formula & symmetry & system & theory & remark & result \\
\hline
Ti2O(PO4)2 & P-1, No. 2 & at 600 K & r2SCAN & - & 50% quantile of the κL-weighted phonon frequency distribution for a 100 nm grain size 72 cm^-1; 90% quantile of the κL-weighted phonon frequency distribution for a 100 nm grain size 393 cm^-1 \\
intermetallic Co2Rh3Pt2 & Cmmm, No. 65 & - & r²SCAN+SOC & - & cobalt orbital moment m_orb for S ∥ c 0.065 μB; platinum orbital moment m_orb for S ∥ c 0.088 μB; m_orb(Co) for M ∥ b 0.067 μB; m_orb(Pt) for M ∥ b 0.073 μB \\
Ba2AgWO6 & C2/m & - & r²SCAN shifted to the HSE06 gap & - & α_direct at λ = 589 nm 75 per μm \\
silver zinc vanadium oxide (AgZnVO4) & I-4, No. 82 & substitutional molybdenum impurity at the vanadium site, in equilibrium with the phases into which the crystal would decompose & r²SCAN with HSE06 band edges & further charges may be stable & energy of formation for net charge +1 with the electron chemical potential at the VBM -1.07 eV; energy of formation for net charge 0 with the electron chemical potential at the VBM 1.75 eV \\
nickel selenide (Ni2Se3) & R-3c, No. 167 & - & r²SCAN+SOC & - & magnetocrystalline anisotropy constant 0.093 MJ/m³; MCA energy 0.025 meV per magnetic atom \\
intermetallic LaPt3Cu2 & P6/mmm, No. 191 & - & r2SCAN & - & electric field gradient Vzz at Pt -29.5 ×10²¹ V/m²; (Vxx − Vyy)/Vzz at the Pt site 0.40 \\
amorphous Sc0.7Mg0.3O0.82N0.35 on top of 1L WS2 & - & - & r2SCAN & a learned potential made the glass; this method failed its lab check & dielectric layer mass density 3.471 g/cm3; electronic dielectric constant of the gate insulator 4.699 \\
PtS(101) on PbSe(100) & - & - & r²SCAN+rVV10 with HSE06 band edges & this method missed its lab check & barrier height for electrons going from the substrate to the film 0.76 eV \\
rubidium europium bromide (RbEu2Br5) & I4/mcm, No. 140 & - & r²SCAN+SOC & - & magnetocrystalline anisotropy constant 0.93 MJ/m³; MCA energy 0.72 meV per magnetic atom; μ₀H_a 3.6 T; magnetic hardness parameter κ 1.65; theoretical maximum energy product 85 kJ/m³ \\
CaTi2O5 & Pbam & interstitial H & DD-RSH-CAM & - & transition level ε(+1/0) measured down from the CBM 0.83 eV \\
intermetallic Cu4Au4Zn & I4/mmm, No. 139 & gold-197 Mössbauer spectra & r2SCAN & - & nuclear quadrupole splitting of Au 0.31 mm/s; electric field gradient Vzz at Au 2.71 ×10²¹ V/m²; (Vxx − Vyy)/Vzz at the Au site 0.70 \\
intermetallic TiV5Ir2 & P-4m2, No. 115 & iridium-193 Mössbauer spectra & r2SCAN & - & nuclear quadrupole splitting of Ir -0.43 mm/s; electric field gradient Vzz at Ir -2.77 ×10²¹ V/m²; (Vxx − Vyy)/Vzz at the Ir site 0.26 \\